{"formula": "Mg₄HgS₅", "sg": "R3m", "xc": "r2SCAN with HSE06 band edges", "n type limit below conduction band [eV]": 0.13}
{"formula": "Ba4Ga2O7", "sg": "P21/c", "case": "Er on Ba's site, site 4e at 0.25 0.21 0.96, in the growth that favours it most", "xc": "r2SCAN with HSE06 band edges", "formation energy with Fermi level at valence band top (charge +1) [eV]": -2.38, "formation energy with Fermi level at valence band top (charge -1) [eV]": 5.92}
{"formula": "FeVMoO₇", "sg": "P1̄", "case": "(010) slab, O termination above FeO₄, from the bulk band edges", "xc": "HSE", "ionization potential [eV]": 8.6}
{"formula": "KNaNdTaO5", "sg": "P4/nmm", "case": "F on O's site, site 8j at 0.02 0.02 0.67, in the growth that favours it most", "xc": "r2SCAN with HSE06 band edges", "remark": "further charges may be stable", "formation energy with Fermi level in mid gap [eV]": -0.68}
{"formula": "vacancy-ordered double perovskite potassium hexabromostannate", "sg": "Fm3̄m", "case": "(110) slab, a half layer of Br termination above K₂SnBr₂, from the bulk band edges", "xc": "r2SCAN+rVV10", "ionization potential [eV]": 7.0}
{"formula": "6H-ZnSe", "sg": "P63mc", "case": "(10-10) surface, ending in ZnSe over ZnSe", "xc": "r²SCAN", "surface energy [J/m²]": 0.7, "lab value": "ZnSe (F-43m): surface energy 0.6 J/m² ((110) face, fracture energy, fracture experiments)"}
{"formula": "RbDyS₂", "sg": "R3̄m", "case": "H interstitial", "xc": "DD-RSH-CAM", "remark": "4f levels left out", "transition level above valence band (+1/-1) [eV]": 2.61, "transition level below conduction band (+1/-1) [eV]": 1.33}
{"formula": "diamond-cubic Ge", "sg": "Fd-3m", "case": "N on Ge's site next to interstitial O", "xc": "r²SCAN", "binding energy (positive if they attract) (N_Ge(+1) + O_i(0) → N_Ge–O_i(+1)) [eV]": 0.73, "binding energy (positive if they attract) (N_Ge(0) + O_i(0) → N_Ge–O_i(0)) [eV]": 0.78, "binding energy (positive if they attract) (N_Ge(-1) + O_i(0) → N_Ge–O_i(-1)) [eV]": 0.84}
{"formula": "Hf₄TaC₅", "sg": "R3̄m", "case": "(0001) slab, a half layer of Ta termination above C", "xc": "r²SCAN", "surface energy [J/m²]": 4.3}
{"formula": "WMoS₄", "sg": "P3̄m1", "case": "W-site vacancy", "xc": "HSE", "transition level above valence band (0/-1) [eV]": 0.42, "transition level below conduction band (0/-1) [eV]": 0.93, "transition level above valence band (-1/-2) [eV]": 0.99, "transition level below conduction band (-1/-2) [eV]": 0.36}
{"formula": "alpha-bismuth(III) oxide", "case": "C on the O site, crystallographic site 4e, x/a = 0.28, y/b = 0.2, z/c = 0.21", "xc": "r2SCAN with HSE06 band edges", "remark": "further charges may be stable", "zero phonon line (electron capture at charge -1) [eV]": 1.69, "relaxation energy (electron capture at charge -1) [eV]": 0.69, "mean phonon energy (electron capture at charge -1) [meV]": 38, "lower bound on the Huang Rhys factor (electron capture at charge -1)": 18.0, "classical barrier to nonradiative capture (electron capture at charge -1) [eV]": 0.36, "emission peak if radiative (electron capture at charge -1) [eV]": 1.00}
{"formula": "lithium hexafluorostannate (Li₂SnF₆)", "sg": "P4₂/mnm", "case": "(101) slab, F termination above Li, from the bulk band edges", "xc": "HSE", "electron affinity [eV]": 3.1}